Calculated properties

Calculations on solute Li atoms in Mo₂C (molybdenum hemicarbide) [Pbcn] (Δμ_i ≤ 0 and vacancy E_f ≥ 0 as the only bounds on the rich limits, no limits from other compounds) with optB86b-vdW on r2SCAN geometries (remark: the same calculation in r2SCAN missed its lab check) yield an equilibrium E_a for Mo-vacancy-assisted diffusion from the ground-state site, Mo-rich of 5.36 eV and an equilibrium activation energy Q for diffusion via Mo vacancies in the C-rich limit, measured from its lowest-energy site of 5.08 eV.